[r²SCAN] Cr5Rh6Ir (Immm): distance to the convex hull = 7 meV/atom
[r2SCAN + SOC] PtSi3P2 (P1) (remark: The undoped crystal's own electrons and holes change the coefficient by 10 μV/K or more up to 10¹⁹ per cm³ at 900 K, and the second set's often at heavier doping and lower temperature too. Those values hang on the gap, and on giving electrons and holes the same relaxation time. r2SCAN usually makes a gap too narrow. HSE06 gives these bands a gap of 1.00 eV): Seebeck coefficient along the most conductive principal axis at 300 K without doping = -311 μV/K, 300 K undoped thermopower along the axis of second-highest σ = -349 μV/K, 900 K undoped thermopower along the axis of second-highest σ = 106 μV/K